[HISS] Si vacancy with added H near the interface of SiO2 on the polar faces of 4H-SiC, 3.2 Å inside 4H-SiC from interface 1, SiO₂/4H-SiC on the (0001) Si face (remark: one site in one model; a metastable level in HSE06; the defect moves or rebonds away from this site; the same calculation in HSE06 missed its lab check): (+2/+1) charge transition level above the VBM of 4H-SiC = 0.19 eV